According to r2SCAN+SOC, HfZr3Ta4N4 [I4mm] has a volume of 14 Å³/atom.
According to r2SCAN meta-GGA, Nb2WSi6 [C222] (constrained to the V2WSi6 lattice) has an electron-phonon coupling constant λ of 0.323 and an electrons' mean free path at 300 K of 8.848 nm.